According to PET-MAD-S 1.6 (machine-learned potential), AgCdMgSc3 (I4/mmm) (+2% (110) biaxial strain) has a V/N of 21.7 A^3/atom.